r2SCAN gives tetragonal HfZr2Ga2 in P4/mbm a G_Hill of 78.11 GPa, a polycrystalline Young's modulus (Hill) of 193.2 GPa, a C11 of 225.3 GPa, a C12 of 68.19 GPa, a C13 of 87.83 GPa and a C33 of 168.7 GPa. r2SCAN gives Se substituting for Cl (6-fold site) in RbCl2 in I4/mmm (1 in 20) a calculated largest spacing between adjacent energy levels near the Fermi level of 1.820 eV. r2SCAN predicts that a neutral Sb vacancy (2-fold site) in CsRbSb2S4 in C2 (32-atom cell) has an average outward displacement of the defect's nearest neighbors of 1.209 Å and a maximum atomic displacement in the host lattice of 2.821 Å. HSEsol predicts that the (001) face of MnP-type RhSb (6.3 Å thick layer) has an electronic density of states near the Fermi level (within about 0.2 eV) of 0.270 states/eV per atom. PBEsol predicts that a neutral Si vacancy in trigonal Ca3CuIn3Si2 in P31m (27-atom simulation cell) has an electronic density of states near the Fermi level (within about 0.4 eV) of 0.307 states/eV per atom. HSE06 gives trigonal SrBeSbH in P3m1 an E_form of -0.7 eV/atom. PBEsol gives Y2HfO5 in Cmcm a volume per atom of 15 Å^3/atom. r2SCAN gives P substituting for N (next to 3 Sc and 3 Ti) in Sc2Ti2N3 in P-1 (1 in 15) a substitutional energy of 3.2 eV. PBEsol+DMFT gives a neutral Al-on-Mn antisite in MnCo2Al3 in P4/mmm (24-atom cell) a largest lasting magnetic moment of any d shell in the paramagnetic regime of 1.767 μ_B and a largest instantaneous d-shell magnetic moment of 2.445 μ_B. HSE06 predicts that the (100) face of monoclinic Sr2ZnPAs in P21/m (21.1 Å thick layer) has a ⟨dNN⟩ of 2.602 Å, a height difference between the highest and lowest nuclei in the film of 19.22 Å and a min. internuclear distance of 2.272 Å. r2SCAN gives a neutral Sc-on-Au antisite in ScNi2Au in P4/mmm (32-atom cell) an electronic density of states near the Fermi level (within about 0.4 eV) of 0.339 states/eV per atom. PBEsol gives the (11-20) face of rhombohedral Co4PtNi3 in R3m (3.8 Å thick layer) a ⟨dNN⟩ of 2.325 Å, a height difference between the highest and lowest nuclei in the film of 2.764 Å and a min. internuclear distance of 2.194 Å. HSE06 predicts that tetragonal Y2Pd2Al in P4/mbm has an electronic density of states near the Fermi level (within about 0.4 eV) of 0.492 states/eV per atom. PBEsol predicts that the (010) face of rhombohedral In4GaTe3Se2 in R3m (4.2 Å thick layer) (remark: doubtful) has an electronic density of states near the Fermi level (within about 0.2 eV) of 0.059 states/eV per atom. PBEsol+D3(BJ) gives orthorhombic CsK2Br3 in Immm (remark: doubtful) a hole conductivity effective mass (directional harmonic mean) of 1.457 m₀. PBEsol gives orthorhombic BaScAuS3 in Cmcm a volume per atom of 22 Å^3/atom.